Computed values

Formula & Space group & System & Functional & Remark & Result \\
\hline
polar dissociation of an isolated VOCl₂ molecule to VOCl⁺ and Cl⁻ by electron impact & - & - & B2GP-PLYP-D3(BJ)//ωB97X-D3(BJ) & not checked against measurements & thermochemical threshold energy at 0 K 9.31 eV \\
polar orthorhombic (Pca21) ZrO2 with Mg on 3.12% of the cation sites and compensating vacancies on 1.56% of the O sites & - & (111) film at +2% biaxial strain, one quasi-random Zr31MgO63 cell, lowest unconstrained path found for polarization reversal in 32 formula units & HSE06 on r2SCAN+rVV10 geometries & not checked against measurements & switching barrier 14.1 meV per formula unit \\
amorphous multicomponent oxide with In, Ga and Zn cations in a mole ratio of 1:1:4 & - & Zn atom (bonded to 4 O and 1 H; to 4 O without the defect; 2.17 Å from the defect) at interstitial H (charge -1; as H on metal; nearest metals Zn at 1.7 Å, Zn at 1.8 Å, Zn at 2.2 Å, Zn at 2.7 Å and Zn at 2.9 Å) & r2SCAN & such values missed their lab check; a learned potential made the glass; usually not the lowest form at this charge & quadrupole coupling C_Q of ⁶⁷Zn 16.5 MHz; field-gradient asymmetry η 0.65 \\
H interstitial near the SiO₂/4H-SiC(11̄00) interface & - & 0.9 Å into the amorphous SiO2 from interface 1, bonded to 1 O at charge +1, bonded to 1 O at charge -1, Fermi level at the VBM of 4H-SiC, against H2 molecules & r2SCAN & one site in one model; not checked against measurements & formation energy (charge +1) -0.82 eV \\
Ba₂Mg₃Si₄ & C2/m & r2SCAN structure, axes b < a < c & LAK + Boltzmann transport with a constant mean free path & the same calculation in r2SCAN missed its lab check; a component's sign depends on the scattering that is assumed & ordinary weak-field Hall coefficient at 295 K (negative if electron-like) (averaged over directions) 9.48 ×10⁻¹⁰ m³/C \\
one Mo atom on free-standing pristine monolayer 1H-MoS2, at 4% biaxial tension & - & - & RPBE on r2SCAN+rVV10 geometries & the same calculation in r2SCAN+rVV10 missed its lab check & binding energy (at its deepest site, against the free atom, positive if bound) 2.68 eV \\
aqueous-phase F⁻ attack that cleaves the Si–N bond of the SiN_x model cluster Si(NHSiH₃)F₂-NHSiH₃ & - & 3 further explicit waters, etchant at 1 mol/L, associative path & ωB97M-V/SMD//B3LYP-D4 & this method missed its lab check & Gibbs energy of the third intermediate relative to the separated reactants (adduct, 25 °C) 3.6 kJ/mol; Gibbs energy of the fourth transition state relative to the separated reactants (Si-N breaks, 25 °C) 7.0 kJ/mol; Gibbs energy of the product complex relative to the separated reactants (25 °C) -32.6 kJ/mol \\
polar orthorhombic Pca2_1 phase of ZrO₂ with 12.5% of its cations replaced by La plane by plane in adjacent planes normal to its a axis and 3.12% of its O sites vacant for charge compensation & - & stress-free, Zr28La4O62 cell & PBEsol & not checked against measurements; a more distorted form of the stress-free polar phase is lower & lattice constant a 5.286 Å; lattice constant b 5.135 Å; lattice constant c 5.136 Å \\
bare Co(0001) surface & - & reaction MoF6 → MoF5* + F*, 0.84 nm² cell, gas at 10 Pa & transition-state theory on rev-vdW-DF2//r2SCAN+rVV10 & this method missed its lab check on sticking probabilities & Arrhenius activation energy of the reaction from the adsorbed state (250 °C) 0.69 eV; log10 of the rate constant of the reaction from the adsorbed state in s⁻¹ (250 °C) 5.7; log10 of the forward rate per site in s⁻¹, ignoring the reverse reaction (250 °C) 4.1 \\
EtCOOH adsorbed on bare Rh(111) & - & coverage 1.01 per nm², intact & rev-vdW-DF2 & the same calculation in r2SCAN+rVV10 missed its lab check & adsorption energy (negative if bound) -0.87 eV \\
gas-phase dissociation Mo(EtCp)2⁺ → Mo(EtCp)⁺ (rearranged) + EtCp & - & - & ωB97M-V//ωB97X-D3(BJ) & not checked against measurements & dissociation energy at 0 K 5.39 eV \\
AlMe3 adsorbed on the bare (110) surface of GaAs & - & coverage 0.74 per nm², intact & RPBE-D3//r2SCAN+rVV10 & the same calculation in r2SCAN+rVV10 missed its lab check; counts from the monomer, though the vapour can be largely dimers & adsorption energy (negative if bound) -0.94 eV \\
Si(NH₂)₂F-NH₂ + H₃PO₄ reaction in water (Si–N bond breaking, silicon nitride cluster model) & - & 3 further explicit waters, etchant at 1 mol/L, associative path & r2SCAN-D4/SMD//B3LYP-D4 & this method missed its lab check; in ωB97M-V/SMD it lies below a neighboring minimum, so is no barrier from that side & Gibbs energy of the fourth transition state relative to the separated reactants (H transfer, 25 °C) -71.4 kJ/mol \\
AlN & P63mc & ordered alloy with Cd on 1 of 8 Al sites, wurtzite structure, neutral Al7CdN8 cell of symmetry P3m1, in shear on (10-10) along [-12-10], other stresses relaxed & r2SCAN & - & magnetic moment (per 16-atom cell, at 17.5% shear strain) 1 μB; magnetic moment (per 16-atom cell, at 21% shear strain) 1 μB; magnetic moment (per 16-atom cell, at 24.5% shear strain) 0.99 μB; magnetic moment (per 16-atom cell, at 26.2% shear strain) 0.99 μB; magnetic moment (per 16-atom cell, at 28% shear strain) 0.95 μB \\
regular Si-O bond near the interface of monoclinic HfO2(001) on amorphous SiO2 & - & 0.6 Å into the amorphous SiO2 from interface 1, total charge 0, reaction: Si-O + H2 → Si-H + H-O & r2SCAN + transition-state theory with a kT/h prefactor & one path at one site in one model; the bonds that change differ from those named; may include a change elsewhere in the stack; more than one step, with one saddle converged; not checked against measurements & log10 of the zero-point-corrected forward rate per second (at 125 °C) -19.5; log10 of the zero-point-corrected forward rate per second (at 400 °C) -6.0; log10 of the zero-point-corrected reverse rate per second (at 125 °C) -3.0; log10 of the zero-point-corrected reverse rate per second (at 400 °C) 3.7 \\
free-standing (001) slab of polar orthorhombic (Pca21) ZrO₂ with 4 cation layers & - & polar axis c, with 2 H2O taken up on each face and 1 × (H⁺ taken off on the positive face and H⁺ added on the negative face) per 27 Å² cell & LDA on r2SCAN+rVV10 geometries & not checked against measurements; rough, as the bare film leaves this phase & energy change from the bare film (per cell, taking up H2O, negative if favorable) -7.740 eV \\
a free-standing (111) film of 4 cation layers cut from brookite (Pbca) TiO2 & - & indexed on a 9.2 × 5.4 × 5.1 Å cell, bare & r2SCAN+rVV10 & not checked against measurements; the k-mesh can miss a band edge & electron affinity (from the bulk band edge, mean of both faces) 4.84 eV \\
gaseous MnI(CO)5 & - & name: pentacarbonyliodomanganese & r2SCAN-D4//ωB97X-D3(BJ) & not checked against measurements; the double hybrid and the other functionals disagree; probably a little low, as the bonds to iodine come out too short & vertical electron affinity 0.88 eV \\
reaction SiH₂Cl₂(g) + Si₂H₆(g) → SiH₃SiH₂Cl(g) + SiH₃Cl(g) & - & - & transition-state theory with Eckart tunneling on r2SCAN-D4//ωB97X-D3(BJ) & not checked against measurements & log10 of the rate constant in cm³ molecule⁻¹ s⁻¹ (100 °C, high-pressure limit) -45.0; log10 of the rate constant in cm³ molecule⁻¹ s⁻¹ (200 °C, high-pressure limit) -38.5; log10 of the rate constant in cm³ molecule⁻¹ s⁻¹ (300 °C, high-pressure limit) -34.3; log10 of the rate constant in cm³ molecule⁻¹ s⁻¹ (400 °C, high-pressure limit) -31.2 \\
single Fe atom on unsupported 1H-phase MoTe₂ monolayer with one Mo atom removed & - & - & HSE06+rVV10 on r2SCAN+rVV10 geometries & the same calculation in r2SCAN+rVV10 missed its lab check & binding energy (at its deepest site, against the free atom, positive if bound) 5.87 eV; energy relative to an adatom on the pristine sheet (at its deepest site) -4.74 eV \\
hydroxyl-covered (0001) face of alpha-Al₂O₃ bearing 15.3 bridged OH groups per square nanometre & - & B atom (in BCl2; bonded to 2 Cl, and to O of the surface) of the adsorbed product of the step O-H* + BCl3 → O-BCl2* + HCl, coverage 0.73 per nm² & r2SCAN+rVV10 & the product may have lower forms & shortest bond length B-Cl 1.80 Å; longest bond length B-Cl 1.81 Å; bond length B-O (to the surface) 1.30 Å; height above the adsorbate-free surface's top heavy atom 1.6 Å \\
thermal ALD of MoSi2 on Si-terminated hexagonal MoSi2(10-11) from MoF6, then Si2H6 & - & doses: 10 Pa for 2 s then 100 Pa for 10 s, with 5 s purges & a mean-field microkinetic model on optB88-vdW//rev-vdW-DF2 (worse than guessing on published processes) & this model missed its lab check; some by-products' volatility is assumed; saturation is unsure, as dense layers rebuild the surface; self-limited growth, off the film's composition; the amount may depend on the film's assumed reach & net Mo growth per cycle (100 °C) 3.5 atoms/nm²; net Si growth per cycle (100 °C) 4.0 atoms/nm² \\
complex formation in water (H₄SiO₄ + [TiO(OH)₄]²⁻ → [Ti(H₃SiO₄)(OH)₅]²⁻) & - & ligand, in any protonation state: silicate & PBE0-D3(BJ)/SMD//B3LYP-D4 with no outer waters & not checked against measurements, and ωB97M-V/SMD's mean absolute error on binding constants is 8.1 log units & log10 of the equilibrium constant at 25 °C 3.6 \\
single copper adatom on W(110) whose surface layer is a quarter Zn & - & - & transition-state theory on r2SCAN+rVV10 & not checked against measurements; the added element's arrangement is assumed; the prefactor is assumed, and may be tenfold off & rate per path of exchange with a surface atom (25 °C) 4.2 s⁻¹; rate per path of exchange with a surface atom (100 °C) 880 s⁻¹; rate per path of exchange with a surface atom (250 °C) 390000 s⁻¹; rate per path of exchange with a surface atom (400 °C) 1.1e+07 s⁻¹ \\